DFT results

PBEsol on r²SCAN geometries predicts that Re on Ru's site in amorphous Ru50Ta50 (mean over sites) (remark: not checked against measurements; a learned potential made the glass; only 2 sites gave a value; sites were chosen for an easy hop of the host's atom) has an energy gained on bringing a Ru vacancy from far away to a neighbouring site of -0.19 eV and a ΔE‡ for the hop into a neighboring Ru vacancy of 0.63 eV.